First-principles data

substitutional germanium (Ge_Al) near the interface in an amorphous Al2O3-on-InGaZnO4 stack, both layers amorphous, 0.5 Å into the amorphous Al2O3 from interface 2, at a site bonded to 4 O, Fermi level at the VBM of amorphous InGaZnO4, against Ge and fcc Al / HSE (remark: one site in one model; a hybrid's energy for a metal is a doubtful reference; not checked against measurements) / formation energy (charge +1): 1.28 eV
ALD surface step H2* + Cl* → HCl* + H* on Ir(111) with 7.8 nm⁻² of preadsorbed Cl, slab area 1.03 × 10⁻¹⁴ cm² per cell / rev-vdW-DF2 (remark: the layer rearranges into a higher form than its reference, and a lower one may exist; the search may have missed a lower arrangement of the layer) / H-H distance in the transition state (breaking bond): 1.13 Å / H-Cl distance in the transition state (forming bond): 1.52 Å / magnitude of the transition state's imaginary frequency (rigid slab): 558 cm-1 / net Bader charge on the adsorbate in the transition state: -0.10 e / zero-point correction to the forward barrier: -0.08 eV
BH3* → BH2* + H* on Mo(110) precovered with 2.7 N(CH3)2/nm², slab area 1.12 × 10⁻¹⁴ cm² per cell / RPBE//rev-vdW-DF2 (remark: not checked against measurements) / reaction energy (each species adsorbed separately): -0.27 eV
tungstenite (S2W) (#194), Cl substituting for S (ClS), net magnetization 0 μB (q = +1), 1 μB (q = 0) / DD-r2SCAN / mass-weighted displacement ΔQ between the charge states (+1/0): 2.37 amu^½ Å / largest displacement of an atom between the charge states (+1/0): 0.22 Å
first transition state in the aqueous cleavage of the Ge-O bond of Ge(GeH3)(OH)2-OGeH3 (a cluster model of germanium's native oxide) by H2O2 (keeping its O-O bond), 3 further explicit waters, etchant at 1 mol/L, associative path; at this point: Ge-O forms and 2 H transfers / B3LYP-D4/C-PCM / Ge-O distance (bond to the leaving group): 1.847 Å / magnitude of the imaginary frequency: 712 cm-1 / Ge-O distance (forming bond): 2.120 Å / angle between the forming bond and the bond to the leaving group: 83 degrees
Al3Ir (#194), freestanding 1.49-nm-thick (11-20)-oriented thin film, 7 atomic layers thick, [0001] transport direction, T = 300 K / PBEsol + non-self-consistent spin-orbit coupling on rescaled r2SCAN geometries (remark: not checked against measurements) / ballistic conductance per width (Fermi level shifted by -0.2 eV): 3.76 G₀/nm / ballistic conductance per width (Fermi level shifted by -0.1 eV): 3.82 G₀/nm / ballistic conductance per width (Fermi level shifted by +0.1 eV): 3.69 G₀/nm / ballistic conductance per width (Fermi level shifted by +0.2 eV): 4.33 G₀/nm
CH2C(CH2)NC on nickel-terminated δ-Ni2Si(100) (axes b < a < c) with a pre-existing silicon coverage of 7.6 atoms per nm², slab area 1.05 × 10⁻¹⁴ cm² per cell / optB88-vdW//rev-vdW-DF2 (remark: the same calculation in rev-vdW-DF2 missed its lab check on clean surfaces) / formation energy (against CH4(g), NH3(g) and H2(g)): 4.99 eV / change in adsorption energy from the clean surface (positive if weaker): 0.19 eV
WO2 on the Si-terminated tetragonal WSi2(112) surface at an initial O coverage of 12.9 atoms/nm², slab area 1.24 × 10⁻¹⁴ cm² per cell / RPBE//rev-vdW-DF2 (remark: the same calculation in rev-vdW-DF2 missed its lab check on clean surfaces; the surface itself rearranges; the layer rearranges into a higher form than its reference, and a lower one may exist; may include a further rebuilding of the surface) / adsorption energy (negative if bound): -2.95 eV